Simulation summary

r2SCAN meta-GGA gives Y₃Pd₂ (R3̄) (structure optimized with r2SCAN) (remark: a lower, magnetic state may exist) a ρ₀λ product along a (constant mean free path approximation) of 30.6 ×10⁻¹⁶ Ω m², a ρλ along the c axis at constant λ of 21.8 ×10⁻¹⁶ Ω m² and a resistivity × mean free path (constant MFP, based on direction-averaged conductivity) of 27.0 ×10⁻¹⁶ Ω m².

GGA-PBEsol gives Y2CH2 (P-3m1) (r2SCAN structure) a ρ₀λ product along a (constant mean free path approximation) of 81.0 ×10⁻¹⁶ Ω m², a ρλ along the c axis at constant λ of 55.4 ×10⁻¹⁶ Ω m² and a resistivity × mean free path (constant MFP, based on direction-averaged conductivity) of 70.2 ×10⁻¹⁶ Ω m².

GGA-PBEsol gives Ba3Cd2As4 (C2/m) (r2SCAN structure, axes b < c < a) (remark: without dispersion, so weakly bound layers or chains may lie too far apart; its Fermi surface is small, so slight doping could change this greatly; it has a gap, or nearly one, in some functional, so may be no metal) a resistivity × mean free path (constant MFP, based on direction-averaged conductivity) of 152 ×10⁻¹⁶ Ω m².

GGA-PBEsol gives WAl₄ (Cm) (r2SCAN cell and atomic positions, with b > a > c) a resistivity × mean free path (constant MFP, based on direction-averaged conductivity) of 34.3 ×10⁻¹⁶ Ω m².

LAK gives Li₂Pd₃B (P4₃32) (structure optimized with r2SCAN) a resistivity–mean free path product, constant-λ approximation of 23.9 ×10⁻¹⁶ Ω m².

LAK gives orthorhombic iridium monosilicide (crystal structure from r2SCAN, cell edges b, a, c in order of increasing length) (remark: the lattice has imaginary phonons at 295 K in one or more functionals) a ρ₀λ product along a (constant mean free path approximation) of 72.9 ×10⁻¹⁶ Ω m², a (ρ₀λ)_b, constant mean free path of 8.25 ×10⁻¹⁶ Ω m², a ρλ along the c axis at constant λ of 25.9 ×10⁻¹⁶ Ω m² and a resistivity × mean free path (constant MFP, based on direction-averaged conductivity) of 17.3 ×10⁻¹⁶ Ω m².

r2SCAN meta-GGA gives NbOsTe₄ (Pmn2₁) (crystal structure from r²SCAN, cell edges a, b, c in order of increasing length) (remark: without dispersion, so weakly bound layers or chains may lie too far apart) a ρ₀λ product along a (constant mean free path approximation) of 28.4 ×10⁻¹⁶ Ω m², a (ρ₀λ)_b, constant mean free path of 97.4 ×10⁻¹⁶ Ω m², a ρλ along the c axis at constant λ of 175 ×10⁻¹⁶ Ω m² and a resistivity × mean free path (constant MFP, based on direction-averaged conductivity) of 58.6 ×10⁻¹⁶ Ω m².

HSE06 hybrid DFT predicts that Ni₃Sn₄ (C2/m) (r2SCAN-relaxed structure, b < c < a) has a resistivity × mean free path (constant MFP, based on direction-averaged conductivity) of 13.9 ×10⁻¹⁶ Ω m².

r²SCAN + SOC gives B2 RuAl (Pm-3m) (remark: not checked against measurements) a resistivity–mean free path product, constant-λ approximation of 5.71 ×10⁻¹⁶ Ω m².

LAK gives NbNiTe5 (Cmcm) (r2SCAN structure, axes a < b < c) (remark: without dispersion, so weakly bound layers or chains may lie too far apart) a ρ₀λ product along a (constant mean free path approximation) of 21.2 ×10⁻¹⁶ Ω m², a (ρ₀λ)_b, constant mean free path of 227 ×10⁻¹⁶ Ω m², a ρλ along the c axis at constant λ of 36.9 ×10⁻¹⁶ Ω m² and a resistivity × mean free path (constant MFP, based on direction-averaged conductivity) of 38.1 ×10⁻¹⁶ Ω m².

r2SCAN meta-GGA predicts that BaSb₃ (C2/m) (r2SCAN-relaxed structure, c < b < a) (remark: without dispersion, so weakly bound layers or chains may lie too far apart) has a resistivity × mean free path (constant MFP, based on direction-averaged conductivity) of 133 ×10⁻¹⁶ Ω m².

LAK predicts that YCo2B2 (I4/mmm) (remark: not checked against measurements) has a ρ₀λ product along a (constant mean free path approximation) of 17.6 ×10⁻¹⁶ Ω m², a ρλ along the c axis at constant λ of 10.2 ×10⁻¹⁶ Ω m² and a directionally averaged resistivity–mean free path product, constant-λ approximation of 14.2 ×10⁻¹⁶ Ω m².